First-principles data

| formula | symmetry | method | surface formation energy [J m⁻²] |
|---|---|---|---|
| MAB phase Mo2AlB2 (130) | Cmmm, No. 65 | DFT-LDA | 2.82 |
| rhombohedral Ca2AuO2Cl (0001) | R-3m, No. 166 | r2SCAN meta-GGA | 0.59 |